r2SCAN+rVV10 run on clean a-Al2O3 surface, etch step *AlCl2 + HCl(g) → *AlCl2-Cl + H (on 1 O) (HCl splitting its H-Cl bond; once the site has reacted with 2 HCl), at a site with one Al that starts bonded to O at 1.84, O at 1.87, O at 1.90, Cl at 2.12 and Cl at 2.39 Å, 1.11 nm² cell (remark: one patch of a glass that a learned potential made) finished: length of the new Al-Cl bond in the product = 2.30 Å